Simulation summary

With r²SCAN, we obtain for CaPd2SiAs in I4mm a permittivity at 633 nm (ε1) of -1.6 and a permittivity at 633 nm (ε2) of 14.

Calculations on Ba3In4O9 in R32 with r²SCAN yield a distance to the next valence band of 0.00 eV.